Calculated properties

Formula & Symmetry & Case & Functional & Result \\
\hline
titanium diselenide & R-3m & - & PBEsol+DMFT & maximum long-time d-shell magnetic moment in the paramagnetic phase 0.000 Bohr magnetons; largest instantaneous d-shell magnetic moment 1.466 Bohr magnetons; quasiparticle mass enhancement 1.101 \\
Ti2GaGe3 & Amm2 & +2.4% biaxial strain in the (001) plane & PBEsol+DMFT & maximum long-time d-shell magnetic moment in the paramagnetic phase 0.101 Bohr magnetons; largest instantaneous d-shell magnetic moment 1.641 Bohr magnetons; quasiparticle mass enhancement 1.137 \\
Na2TiWN4 & I-4 & - & PBEsol+DMFT & maximum long-time d-shell magnetic moment in the paramagnetic phase 0.041 Bohr magnetons; largest instantaneous d-shell magnetic moment 1.335 Bohr magnetons \\
Ni3Pb & Pm-3m & using the Pt3Pb cell parameters & PBEsol+DMFT & maximum long-time d-shell magnetic moment in the paramagnetic phase 0.308 Bohr magnetons; largest instantaneous d-shell magnetic moment 1.019 Bohr magnetons; quasiparticle mass enhancement 2.680 \\
V6IrAl & Pm-3 & - & PBEsol+DMFT & maximum long-time d-shell magnetic moment in the paramagnetic phase 0.193 Bohr magnetons; largest instantaneous d-shell magnetic moment 1.882 Bohr magnetons; quasiparticle mass enhancement 1.264 \\
Hf2NiIr & Fm-3m & - & PBEsol+DMFT & maximum long-time d-shell magnetic moment in the paramagnetic phase 0.092 Bohr magnetons; largest instantaneous d-shell magnetic moment 1.016 Bohr magnetons; quasiparticle mass enhancement 1.106 \\
Pd6Cu2AgZn3 & P-1 & - & PBEsol+DMFT & maximum long-time d-shell magnetic moment in the paramagnetic phase 0.014 Bohr magnetons; largest instantaneous d-shell magnetic moment 0.566 Bohr magnetons; quasiparticle mass enhancement 1.016 \\
rhombohedral molybdenum disulphide & - & sheared by +2.4% between the [1-100] and [0001] axes & PBEsol+DMFT & maximum long-time d-shell magnetic moment in the paramagnetic phase 0.000 Bohr magnetons; largest instantaneous d-shell magnetic moment 1.719 Bohr magnetons \\
MnCo4Ga3 & R-3m & - & PBEsol+DMFT & maximum long-time d-shell magnetic moment in the paramagnetic phase 3.418 Bohr magnetons; largest instantaneous d-shell magnetic moment 3.602 Bohr magnetons \\
NbSnS2Se2 & P-6m2 & - & PBEsol+DMFT & maximum long-time d-shell magnetic moment in the paramagnetic phase 0.283 Bohr magnetons; largest instantaneous d-shell magnetic moment 1.700 Bohr magnetons; quasiparticle mass enhancement 1.161 \\
SrCaRh4Sn4 & Cmmm & uniaxially strained by +1.5% along [001] & PBEsol+DMFT & maximum long-time d-shell magnetic moment in the paramagnetic phase 0.037 Bohr magnetons; largest instantaneous d-shell magnetic moment 1.136 Bohr magnetons; quasiparticle mass enhancement 1.075 \\
TaMoC2 & R3m & - & PBEsol+DMFT & maximum long-time d-shell magnetic moment in the paramagnetic phase 0.026 Bohr magnetons; largest instantaneous d-shell magnetic moment 1.711 Bohr magnetons; quasiparticle mass enhancement 1.032 \\